DFT results

VRu₃(10-10) surface (space group No. 194), 9.3 Å thick; HSE06 (remark: doubtful: it includes the strain energy of another functional's geometry); specific surface energy: 2.47 J/m^2
Cd₅S₃Se₂(010) surface (space group No. 8), 6.3 Å thick; r2SCAN; specific surface energy: 0.44 J/m^2
OsBiSe(010) surface (space group No. 14), 12.8 Å thick; PET-OMat-S (machine-learned potential); specific surface energy: 0.74 J/m^2
zirconia(010) surface (space group No. 12), 7.4 Å thick; r2SCAN; specific surface energy: 1.51 J/m^2; vs experimental value: ZrO2 (monoclinic, P21/c): mean surface energy = 3.4 J/m² (surface enthalpy, anhydrous surface, averaged over facets, calorimetry on nanoparticles)